Calculated properties

Q: What does r²SCAN+rVV10 give for a surface Mo atom (bonded to 10 Mo, and to C of the adsorbate; level with the adsorbate-free surface's top heavy atom; one of 3 alike) beside the adsorbed product of the step NMe2* → NMe* + CH3* (earlier: NMe2 is adsorbed alone) on bare (110)-oriented molybdenum surface (coverage 0.89 × 10¹⁴ cm⁻²) (remark: the product may have lower forms)?
A: The minimum Mo–Mo bond length is 2.61 Å, the max. Mo-Mo bond distance is 3.16 Å and the substrate–adsorbate bond distance d(Mo–C) is 2.41 Å.